Computed values

According to r2SCAN, Br substituting for As in zinc blende indium arsenide (charge state +2) has a Br displacement from the ideal lattice site of 0.00 Å.